Q: What does r2SCAN meta-GGA give for Pt5NbMg4 [P4/mmm, No. 123]?
A: The formation energy is -0.9 eV/atom.

Q: What does HSE06 hybrid DFT give for Pb2SrRb3F9 [P-3m1, No. 164]?
A: The calculated band gap is 4.9 eV.

Task: estimate the r2SCAN+rVV10 result for C6H4F2O (difluorophenol) [P2_12_12_1, No. 19].
Answer: hole mass (along a) 7.6 m_e, hole mass (along b) 7.8 m_e and hole mass (along c) 24 m_e

Task: estimate the HSE06 hybrid DFT result for Na2CePuTe4 [P2/m].
Answer: calculated band gap 1.8 eV